DFT results

According to LDA, Ti2N2ClBr (Pmm2) has an average volume per atom of 16.5 Å³ per atom.

According to PBEsol, silicon at the aluminum position (Si_Al) (next to 6 Al, 3 Cu and 3 Rh) in intermetallic RhCu2Al2 (R3m) (25% Si) has a DOS near EF (about ±0.4 eV) of 0.453 states/eV per atom.

At the PBE level, carbon at the nitrogen position (C_N) (next to 1 Hf, 1 Ti and 4 Zr) in hafnium zirconium titanium nitride (HfZr2Ti2N5) (Cm) (1 in 15) (remark: doubtful: it includes the strain energy of another functional's geometry) shows a ΔE_sub of 1.60 eV.

At the PBE level, fluorine at the oxygen position (F_O) (site 3 of 3) in titanium oxide (TiO2) (C222_1) (1 in 24) (remark: doubtful) shows a net spin magnetisation per cell of 0.499 μB and a largest atomic spin magnetic moment of 0.089 μB.

According to PBE, cerium at the lanthanum position (Ce_La) in lanthanum aluminum oxide (LaAlO3) (Imma) (12.5% Ce) (remark: doubtful: the run may have ended in a false, metastable or unconverged electronic or spin state) has a calculated maximum gap around the Fermi energy of 3.692 eV and a calculated gap between the highest occupied and lowest unoccupied levels of 3.692 eV. As measured, undoped LaAlO3 (perovskite) has a band gap of 5.6 eV (d-state bandgap).

At the SevenNet-0 (machine-learned potential) level, HfZr3Mn8 (P3m1) shows a transverse elastic wave velocity in the polycrystal of 1.493 km/s and a θD^el of 208.2 K.

At the PBEsol level, the (110) surface of Heusler AlAu2Mn (8.9 Å film) shows an average nearest-neighbor distance of 2.710 Å, a z_max − z_min of the slab's atomic positions of 6.798 Å and a minimum distance between any two atoms of 2.690 Å.

At the PBE level, the (010) surface of ZnCdSb3I (Cc) (5.0 Å film) (remark: doubtful: it includes the strain energy of another functional's geometry) shows an E_surf of 0.30 J m-2.

At the PBE level, 1T-TiSe2 shows a DOS near EF (about ±0.2 eV) of 0.309 states/eV per atom and an average Fermi velocity of 4.178 10⁵ m/s.

According to PET-OMAD-S (machine-learned potential), the (10-10) surface of wurtzite AlP (P63mc) (6.7 Å film) has an E_surf of 0.88 J m-2.

According to r2SCAN, sulfur at the phosphorus position (S_P) in a sheet of PbPTe3 (1 in 6) has a work function of 4.46 eV.

According to PBE, platinum nickel silicide (PtNiSi2) (Pmc2_1) has a unit cell dimension a of 3.500 Å, a lattice parameter b of 11.71 Å and a lattice parameter c of 5.401 Å.

At the PBE level, the (11-20) surface of lead tin selenide (Pb4SnSe5) (R-3m) (4.4 Å film) shows an ionization potential (IP) of 4.68 eV.

According to PBEsol, a sheet of InSbSeSTe has an average nearest-neighbor distance of 2.758 Å, a vertical distance between the top and bottom atoms of 6.646 Å, a unit cell dimension a of 6.904 Å, a lattice parameter b of 11.98 Å, an average bond length from Se to its 3 closest atoms of 2.833 Å and an average bond length from S to its 3 closest atoms of 2.654 Å.

According to PBE, the (010) surface of intermetallic TaW2 (Fmmm) (11.5 Å film) has a work function of 4.76 eV.

At the PET-MAD-S 1.6 (machine-learned potential) level, Si5Ge3 (P-43m) shows an average volume per atom of 21.1 Å³ per atom.